DFT results

r²SCAN gives Y2Hf2O7 (P21) an E$_{form}$ of -3.80 eV atom⁻¹.